Computed values

At the transition-state theory on r2SCAN+rVV10 (no better than guessing on published processes) level, the initial uptake of MoCl5 after the inhibitor aniline (100 Pa; a full layer wherever it stays) on bare NiSi(010), in the setting Pnma, whose b is the shortest axis versus amorphous SiO2 with 4.1 OH per nm² (precursor at 10 Pa) (remark: this method missed its lab check on sticking probabilities; first steps on ideal surfaces, not a film's selectivity; one patch of a glass that a learned potential made; the limits are for a further step that takes 1 s or no time; the slab has a lower form; this approach missed its lab check on selectivity; uptake on NiSi(010) is rough; uptake on SiO2 may be too low) shows a lower bound of log10 of the NiSi(010)-to-SiO₂ uptake-rate ratio at 550 °C of 0.2 and a log10(r_NiSi(010)/r_SiO₂) upper bound (550 °C) of 2.2.